First-principles data

Compound; Space group; System; Functional; Remark; Axial component b of the ¹⁸¹Ta hyperfine tensor (A∥ = A_iso + 2b) [MHz]
monoclinic HfO2; P2_1/c, no. 14; Ta–In defect pair (Ta_Hf–In_Hf), charge +1, spin 1/2, about C1 symmetry, nucleus: Ta with 7 O at 1.93 to 2.25 Å, part of the defect, 3.71 Å from the atom with the most spin; DD-PBE0 on HSE06 geometries; "transition-metal guests' couplings missed their lab check; the isotropic part lacks core polarization"; 0.31
HfZrO4; Pc; C on O's site next to Ta on Hf's site, polar orthorhombic phase, Hf and Zr in alternate (001) planes, charge 0, spin 1/2, on the O site with 2 Hf and 1 Zr at a mean 2.11 Å, about C1 symmetry, nucleus: Ta with 1 C at 1.97 Å and 6 O at 2.04 to 2.26 Å, part of the defect, 1.97 Å from the atom with the most spin; r2SCAN on HSE06 geometries; "transition-metal guests' couplings missed their lab check; this charge is never the stable one; the orbital term is left out, and may be large; the isotropic part lacks core polarization; in a test radical the isotropic part was over 25% off the all-electron value"; -9.42